Crystal, Symmetry, Case, Method, Remark, Result
Al₄CoIr₅, -, "(110)-oriented slab, thickness ≈ 8 Å, Ni substituted for the outermost Co", HSE06, "doubtful: the cells may be in different spin or electronic states, so their differences needn't come from the stated change", magnetic moment 0.23 μB/atom
tetragonal ReLaK₂N₄, I4̄, "(100) slab, slab thickness = 9.1 Å", r²SCAN, -, calculated E_gap 1.89 eV